## Mo$_{3}$O$_{8}$Zn$_{2}$ (P6$_{3}$mc, hexagonal), temperature: 900, bands: hse06, carriers: electrons, doping: 19
strained cells' stresses (r²SCAN) results
longitudinal modulus, as AMSET was given it: 291 GPa

## LiMoO$_{2}$ (P$\bar{1}$, triclinic)
strained cells' stresses (r²SCAN) results
longitudinal modulus, as AMSET was given it: 304 GPa

## Nb$_{2}$O$_{4}$Sr (Pbcm, orthorhombic)
strained cells' stresses (r²SCAN) results
longitudinal modulus, as AMSET was given it: 268 GPa

## Be$_{3}$MgTe$_{4}$ (Pmn2$_{1}$, orthorhombic), temperature: 300, carriers: holes, doping: 19
strained cells' stresses (r²SCAN+rVV10) results
longitudinal modulus, as AMSET was given it: 93 GPa

## GeSi$_{2}$ (R$\bar{3}$, rhombohedral), temperature: 600, bands: hse06, carriers: electrons, doping: 21
strained cells' stresses (r²SCAN+rVV10) results
longitudinal modulus, as AMSET was given it: 150 GPa

## GaGe$_{4}$InNa$_{2}$ (Cc, monoclinic), temperature: 600, bands: hse06, carriers: holes, doping: 19
strained cells' stresses (r²SCAN) results
longitudinal modulus, as AMSET was given it: 97 GPa

## HgSe$_{2}$Zn (I$\bar{4}$2d, tetragonal)
strained cells' stresses (r²SCAN) results
longitudinal modulus, as AMSET was given it: 85 GPa

## AuCuTe$_{4}$W (P$\bar{4}$2c, tetragonal), temperature: 600, bands: hse06, carriers: holes, doping: 19
strained cells' stresses (r²SCAN) results
longitudinal modulus, as AMSET was given it: 41 GPa

## Ge5Te3SeS (R3m), temperature: 300, bands: hse06, carriers: electrons, doping: 19
strained cells' stresses (r²SCAN+rVV10) results
longitudinal modulus, as AMSET was given it: 75 GPa

## LiCuAsP3 (P21), temperature: 600, bands: hse06, carriers: holes, doping: 19
strained cells' stresses (r²SCAN+rVV10) results
longitudinal modulus, as AMSET was given it: 119 GPa

## Pb$_{2}$PoTe (R$\bar{3}$m, rhombohedral), temperature: 300, bands: hse06, carriers: holes, doping: 19
strained cells' stresses (r²SCAN+rVV10) results
longitudinal modulus, as AMSET was given it: 78 GPa

## As$_{10}$Cs$_{3}$In$_{13}$ (R3m, rhombohedral), temperature: 600, bands: hse06, carriers: holes, doping: 19
strained cells' stresses (r²SCAN+rVV10) results
longitudinal modulus, as AMSET was given it: 81 GPa

## Hg$_{2}$Ni$_{3}$O$_{8}$ (C2/m, monoclinic), temperature: 600, bands: hse06, carriers: holes, doping: 19
strained cells' stresses (r²SCAN+U+rVV10) results
longitudinal modulus, as AMSET was given it: 225 GPa

## As$_{3}$LaLi$_{6}$ (R$\bar{3}$m, rhombohedral), temperature: 900, bands: hse06, carriers: electrons, doping: 19
strained cells' stresses (r²SCAN) results
longitudinal modulus, as AMSET was given it: 102 GPa

## molybdenum ditelluride (R$\bar{3}$m, rhombohedral), temperature: 600, carriers: electrons, doping: 19
strained cells' stresses (r²SCAN+rVV10) results
longitudinal modulus, as AMSET was given it: 68 GPa

## Li2CuSb (F-43m), temperature: 600, bands: hse06, carriers: holes, doping: 19
strained cells' stresses (r²SCAN+rVV10) results
longitudinal modulus, as AMSET was given it: 114 GPa

## Cu2HgO2 (P41212), temperature: 600, bands: hse06, carriers: holes, doping: 19
strained cells' stresses (r²SCAN+U) results
longitudinal modulus, as AMSET was given it: 78 GPa

## wurtzite GaP (P63mc), temperature: 300, bands: hse06, carriers: holes, doping: 19
strained cells' stresses (r²SCAN) results
longitudinal modulus, as AMSET was given it: 164 GPa

## CaS$_{2}$Tl$_{2}$ (R$\bar{3}$m, rhombohedral), temperature: 900, bands: hse06, carriers: holes, doping: 19
strained cells' stresses (r²SCAN+rVV10) results
longitudinal modulus, as AMSET was given it: 50 GPa

## zirconium dibromide (P6$_{3}$/mmc, hexagonal), temperature: 900, bands: hse06, carriers: holes, doping: 19
strained cells' stresses (r²SCAN) results
longitudinal modulus, as AMSET was given it: 46 GPa

## cinnabar mercuric telluride, temperature: 600, bands: hse06, carriers: holes, doping: 19
strained cells' stresses (r²SCAN) results
longitudinal modulus, as AMSET was given it: 27 GPa

## As$_{4}$Ga$_{2}$MgSi (I$\bar{4}$2m, tetragonal)
strained cells' stresses (r²SCAN) results
longitudinal modulus, as AMSET was given it: 121 GPa

## Hf$_{3}$Ni$_{3}$Sb$_{4}$ (I$\bar{4}$3d, cubic), temperature: 300, bands: hse06, carriers: electrons, doping: 19
strained cells' stresses (r²SCAN) results
longitudinal modulus, as AMSET was given it: 230 GPa

## GaRbSb$_{4}$ (Pnma, orthorhombic), temperature: 600, bands: hse06, carriers: electrons, doping: 19
strained cells' stresses (r²SCAN+rVV10) results
longitudinal modulus, as AMSET was given it: 50 GPa

## CsCu$_{3}$O$_{2}$ (P$\bar{3}$m1, trigonal), temperature: 900, bands: hse06, carriers: electrons, doping: 19
strained cells' stresses (r²SCAN+U) results
longitudinal modulus, as AMSET was given it: 36 GPa

## AgAuCuTe$_{6}$Y$_{3}$ (P3m1, trigonal)
strained cells' stresses (r²SCAN) results
longitudinal modulus, as AMSET was given it: 72 GPa

## Sn3As4 (P-43m), temperature: 900, bands: hse06, carriers: holes, doping: 19
strained cells' stresses (r²SCAN) results
longitudinal modulus, as AMSET was given it: 76 GPa

## Ba2ZrTe2Se2 (Pbam), temperature: 900, bands: hse06, carriers: electrons, doping: 19
strained cells' stresses (r²SCAN+rVV10) results
longitudinal modulus, as AMSET was given it: 69 GPa

## In$_{2}$PSb (I$\bar{4}$2d, tetragonal)
strained cells' stresses (r²SCAN+rVV10) results
longitudinal modulus, as AMSET was given it: 94 GPa

## Ag$_{3}$AuSb$_{4}$Te$_{4}$ (Pc, monoclinic), temperature: 600, bands: hse06, carriers: holes, doping: 19
strained cells' stresses (r²SCAN+rVV10) results
longitudinal modulus, as AMSET was given it: 60 GPa

## BrClNa$_{2}$Rb$_{2}$Sb$_{2}$Sn$_{2}$ (P$\bar{3}$m1, trigonal)
strained cells' stresses (r²SCAN+rVV10) results
longitudinal modulus, as AMSET was given it: 45 GPa

## Hf4Zr6Co9AuSn2Bi8 (P-4), temperature: 900, bands: hse06, carriers: electrons, doping: 19
strained cells' stresses (r²SCAN) results
longitudinal modulus, as AMSET was given it: 222 GPa